First-principles data

SnSe in P63/mmc; MACE-MPA-0 (machine-learned potential); relative energy vs. the I4/mmm polymorph 30.76 meV atom⁻¹
VMn2Si in P4/mmm, +3% biaxial strain in the (001) plane; WC; net magnetic moment μ 0.22 μB per atom
Cs₂KTiF₆ in Fm3̄m, #225, (111)-plane biaxial strain: -2.25%; rSCAN; net magnetic moment μ 0.10 μB per atom
Pb₄HgTe₅ in I4/mmm, #139, (001)-plane biaxial strain: +1%; r²SCAN; a 4.629 Å; lattice constant c 32.00 Å; mass density 8.073 g/cc; mean NN distance 3.134 Å; shortest Pb–neighbor distance in the first coordination shell 3.120 Å; distance from lead to the furthest atom in its first coordination sphere 3.331 Å
ordered Sr₀.₂₅Ba₀.₇₅TiO₃ in Amm2, #38, lattice parameters set to SrPb₃Ti₄O₁₂ values; HSE06; calculated band gap 3.36 eV
YZn2Al in Cmcm; r²SCAN; atomic volume 18.5 Å3/atom
ZnGaSiN₃ in Cc, #9; HSE06+BSE; R(589 nm) 15.57 %; RI at 589 nm 2.304
MgY₂Se₄ in Ama2, #40; PBEsol; calculated band gap 2.11 eV
FeBi₂F₈ in C2/m, #12, (001) plane strained biaxially by +1.5%, remaining dimensions unchanged; HSE06; largest atomic spin magnetic moment 3.606 μ_B; ΔE vs. the undeformed cell 3.299 meV atom⁻¹; direction-averaged in-plane stress σ_ip (positive for tension) 2.293 GPa
CaCdSn in P6₃/mmc, #194; r²SCAN (remark: without LO-TO splitting); top zone-centre optical mode 196 cm⁻¹
ordered Bi₄Se₀.₅S₂.₅ in C2/m, #12; r²SCAN+D3(BJ); calculated band gap 0.00 eV
CsRbNiCl₅ in Imm2, #44; PBEsol; net magnetic moment μ 0.12 μB per atom
TaSn₂ in P6₄22, #181; PBEsol; S-wave velocity of the polycrystalline material 2.562 km/s; Debye temperature derived from elastic moduli 311.2 K
C₂H₆Mg in P2₁/c, #14; rVV10; atomic volume 8.5 Å3/atom
MgBi₂O₄ in C2/m, #12, at p = 6 GPa; HSE06; distance from oxygen to the furthest atom in its first coordination sphere 2.318 Å; volume change -9.122 %
Pd₅PbGe in P4/mmm, #123; HSEsol; second-order elastic constant C33 243.2 GPa; second-order elastic constant C44 70.72 GPa; Poisson's ratio (Voigt–Reuss–Hill average) 0.336; v_L (polycrystal) 4.583 km/s; S-wave velocity of the polycrystalline material 2.280 km/s; Debye temperature derived from elastic moduli 302.4 K